Calculated properties

Q: What does r2SCAN+rVV10//rev-vdW-DF2 give for the dissociation of SiHN(C(CH3)(NCH3))(CH3)* into SiN(C(CH3)(NCH3))(CH3)* and H* on Ru(10-15) (remark: the same calculation in rev-vdW-DF2 missed its lab check)?
A: The activation barrier from the adsorbed reactant is 0.04 eV.

Task: estimate the r2SCAN+rVV10//rev-vdW-DF2 result for Al(C2H5)Cl2(a) → AlCl2(a) + C2H5(a), NiAl(110), Al/Ni termination (remark: the same calculation in rev-vdW-DF2 missed its lab check).
Answer: activation barrier from the adsorbed reactant 0.70 eV and energy of the transition state relative to the gas-phase reactant -1.08 eV

Q: What does r2SCAN+rVV10//rev-vdW-DF2 give for dissociation of adsorbed CH2N into adsorbed HCN and an adsorbed H atom on Si-terminated IrSi(011) (axes b < a < c) (remark: the same calculation in rev-vdW-DF2 missed its lab check)?
A: The activation barrier from the adsorbed reactant is 1.12 eV.

Task: estimate the RPBE//rev-vdW-DF2 result for the fragmentation of surface-bound Al(N(CH3)2)3Cl into Al(N(CH3)2)2Cl and N(CH3)2 adsorbates on the (111) face of Al3Sc with a mixed aluminum–scandium top layer.
Answer: activation barrier from the adsorbed reactant 0.68 eV

Task: estimate the rev-vdW-DF2 result for the loss of one H atom from adsorbed WHCl5 to the W(110) surface, leaving WCl5* and H* (remark: this method missed its lab check; a pose with a barely broken bond is lower; the saddle is mainly another motion than the bond's breaking).
Answer: activation barrier from the adsorbed reactant 0.00 eV

Q: What does rev-vdW-DF2 give for the loss of one H atom from adsorbed CHCHCHCHCH to the Co(0001) surface, leaving CHCHCHCHC* and H* (remark: this method missed its lab check)?
A: The activation barrier from the adsorbed reactant is 0.32 eV.

Task: estimate the rev-vdW-DF2 result for the reaction Ni(CH2CCH2)(Cp)* → Ni(Cp)* + CH2CCH2* on Ni-terminated δ-Ni2Si(100) (axes b < a < c) (remark: this method missed its lab check).
Answer: activation barrier from the adsorbed reactant 0.31 eV

Q: What does optB88-vdW//rev-vdW-DF2 give for breakdown of CH2CNC already adsorbed on iridium (111) into CH2C* and CN* (remark: the same calculation in rev-vdW-DF2 missed its lab check)?
A: The activation barrier from the adsorbed reactant is 0.63 eV.

Q: What does optB88-vdW//rev-vdW-DF2 give for decomposition of adsorbed Al(CH3)3Cl to adsorbed Al(CH3)2Cl and adsorbed CH3 on Al-terminated θ-CuAl2(001) (remark: the same calculation in rev-vdW-DF2 missed its lab check; the saddle has no imaginary mode on a rigid slab; an earlier saddle may be higher)?
A: The activation barrier from the adsorbed reactant is 0.30 eV.

Task: estimate the RPBE//rev-vdW-DF2 result for the loss of one H atom from adsorbed CH2C(O)O to the Rh(111) surface, leaving CHC(O)O* and H*.
Answer: activation barrier from the adsorbed reactant 0.65 eV

Q: What does optB88-vdW//rev-vdW-DF2 give for the reaction Ti(N(CH3)2)2Cl2* → Ti(N(CH3)2)2Cl* + Cl* on Si-terminated C54-TiSi2(111) (remark: the same calculation in rev-vdW-DF2 missed its lab check)?
A: The activation barrier from the adsorbed reactant is 0.89 eV and the energy of the transition state relative to the gas-phase reactant is -0.94 eV.

Q: What does r2SCAN+rVV10//rev-vdW-DF2 give for the reaction MoO2Br2* → MoOBr2* + O* on Mo(110) precovered with 10.7 Si per nm² (1.12 nm² cell) (remark: the same calculation in rev-vdW-DF2 missed its lab check on clean surfaces' barriers; an adsorbed state may be short-lived; the barrier may be far too high, as the path may not begin at the reactant's lowest pose; only an estimate, as no saddle converged)?
A: The activation barrier from the adsorbed reactant is 0.91 eV.

Q: What does rev-vdW-DF2 give for SiCl2I2(ads) → SiCl2I(ads) + I(ads) on Si-terminated tetragonal WSi2(112) (remark: this method missed its lab check; an adsorbate has partly split)?
A: The activation barrier from the adsorbed reactant is 0.07 eV.

Q: What does optB88-vdW//rev-vdW-DF2 give for the reaction SiCl2N(C(CH3)(NCH3))(CH3)* → SiClN(C(CH3)(NCH3))(CH3)* + Cl* on Ni/Si-terminated NiSi(111) (remark: the same calculation in rev-vdW-DF2 missed its lab check)?
A: The activation barrier from the adsorbed reactant is 0.50 eV.

Task: estimate the r2SCAN+rVV10//rev-vdW-DF2 result for the elementary step MoO(NH)(OH)* → MoO(OH)N* + H* on β-Mo2N(001) (Mo/N termination) (remark: the same calculation in rev-vdW-DF2 missed its lab check).
Answer: activation barrier from the adsorbed reactant 0.94 eV

Task: estimate the r2SCAN+rVV10//rev-vdW-DF2 result for the decomposition of adsorbed CH3C(C)CH to adsorbed CH2C(C)CH and adsorbed H on the nitrogen-terminated (10-11) face of ε-TaN (remark: the same calculation in rev-vdW-DF2 missed its lab check).
Answer: activation barrier from the adsorbed reactant 1.19 eV

Q: What does r2SCAN+rVV10//rev-vdW-DF2 give for the reaction CF3C(O)2CHC(CF3)O* → hfac* + O* on Cu(111) (hfac: hexafluoroacetylacetonate) (remark: the same calculation in rev-vdW-DF2 missed its lab check)?
A: The activation barrier from the adsorbed reactant is 0.46 eV.

Task: estimate the rev-vdW-DF2 result for loss of one H atom from adsorbed Ta(CH3) to the surface, forming Ta(CH2)* and H*, on Al-terminated Al3Ta(110) (remark: this method missed its lab check; the barrier may be too low, as DFT didn't follow the whole path).
Answer: activation barrier from the adsorbed reactant 0.66 eV

Task: estimate the rev-vdW-DF2 result for loss of one H atom from adsorbed SiHN(CH3)2 to the surface, forming SiN(CH3)2* and H*, on Si-terminated Mo3Si(110) (remark: this method missed its lab check).
Answer: activation barrier from the adsorbed reactant 0.28 eV

Task: estimate the r2SCAN+rVV10//rev-vdW-DF2 result for the reaction Ti(CH3CH(CH3)O)2* → Ti(CH3CH(CH3)O)(CH3C(CH3)O)* + H* on Al-terminated Al3Ti(110) (remark: the same calculation in rev-vdW-DF2 missed its lab check; may include the slab's own magnetism; the barrier may be too low, as DFT didn't follow the whole path).
Answer: activation barrier from the adsorbed reactant 1.04 eV

Q: What does rev-vdW-DF2 give for the reaction Zr(N(CH3)2)3* → Zr(N(CH3)2)2* + N(CH3)2* on Si-terminated ZrSi2(021) (axes c < a < b) (remark: this method missed its lab check)?
A: The activation barrier from the adsorbed reactant is 0.19 eV.

Q: What does r2SCAN+rVV10//rev-vdW-DF2 give for cyclo[CCCHCHCH]* ⟶ cyclo[CCCCHCH]* + H* on RuAl(100) with Al termination (remark: the same calculation in rev-vdW-DF2 missed its lab check)?
A: The activation barrier from the adsorbed reactant is 2.29 eV.

Q: What does RPBE//rev-vdW-DF2 give for the reaction cyclo[CH(SiH2)CHCHCHCH]* → (Cp)* + SiH2* on Si-terminated TiSi(210) (axes b < c < a) (remark: the saddle is mainly another motion than the bond's breaking)?
A: The activation barrier from the adsorbed reactant is 0.56 eV.

Task: estimate the r2SCAN+rVV10//rev-vdW-DF2 result for the elementary step SiClOC(CH3)(CHC(CH3)(O))* → SiOC(CH3)(CHC(CH3)(O))* + Cl* over the Si-terminated NiSi2(111) slab (remark: the same calculation in rev-vdW-DF2 missed its lab check).
Answer: activation barrier from the adsorbed reactant 0.85 eV